Calculated properties

According to HSE, Cd on In's site in bixbyite In2O3 in Ia-3 (C2-symmetric In site, charge -1) has an on-site force constant of Cd along the softest direction of 7.1 eV/Å², a Cd self-force constant in the principal direction of intermediate stiffness of 10.9 eV/Å² and an on-site IFC of Cd (stiffest axis) of 13.3 eV/Å².